## NaCl-type scandium monophosphide
DFT (r2SCAN) results
VRH Poisson's ratio: 0.220
polycrystalline longitudinal elastic wave velocity v<sub>l</sub>: 7.663 km/s
speed of sound (shear waves, polycrystal): 4.591 km/s
Debye temperature from elastic constants: 568.1 K

## BaCaLaNbO6 in I-4
r2SCAN+D3(BJ)-ATM results
ε<sub>∞</sub> (isotropic average): 4.465
static refractive index n(0) averaged over directions: 2.113
double refraction (n<sub>e</sub> − n<sub>o</sub>): 0.033

## AlTe in F-43m
RPA@r2SCAN results
E<sub>form</sub>: 0.06 eV/atom

## ordered Hf<sub>0.75</sub>Ti<sub>0.25</sub>RhBi in P-43m
DFT (PBEsol) results
hole eff. mass (directional harmonic avg.): 0.334 m_0
polycrystalline shear modulus in the Voigt-Reuss-Hill approximation: 52.78 GPa
modulus of elasticity (Hill average): 140.6 GPa
single-crystal elastic constant C11: 213.2 GPa
single-crystal elastic constant C12: 102.7 GPa

## ordered CaAl<sub>1.5</sub>Ga<sub>0.5</sub>Te<sub>4</sub> in Pm
DFT (PBEsol) results
polycrystalline longitudinal elastic wave velocity v<sub>l</sub>: 3.270 km/s
speed of sound (shear waves, polycrystal): 1.858 km/s
Debye temperature from elastic constants: 197.1 K

## intermetallic ZrTa<sub>2</sub>Ru<sub>3</sub> in P4/mmm
DFT (r2SCAN) results
E<sub>form</sub>: -0.48 eV/atom

## Sr<sub>2</sub>AlAsO<sub>6</sub> in Fm-3m, uniaxially strained by -1% along [111]
r2SCAN+D3(BJ)-ATM results
mean atomic volume: 10.6 Å3/atom

## intermetallic ScIrCoGa in F-43m
r2SCAN+SOC results
density of states within about 0.2 eV of the Fermi energy: 0.241 states/eV per atom

## lutetium platinum phosphide (LuPtP) in Amm2
hybrid DFT (HSE06) results
calculated energy band gap: 0.00 eV

## ordered In<sub>0.75</sub>Al<sub>0.25</sub>P in I-42m
DFT (PBEsol) results
Debye temperature from elastic constants: 330.4 K

## ordered Sr<sub>0.5</sub>Ca<sub>0.5</sub>Bi<sub>2</sub>O<sub>4</sub> in Cm, -1.2% isotropic strain within the (100) plane
HISS results
calculated energy band gap: 4.27 eV

## ordered InAs<sub>0.5</sub>Sb<sub>0.5</sub> in P4/nmm
DFT (PBEsol) results
mean atomic volume: 25.5 Å3/atom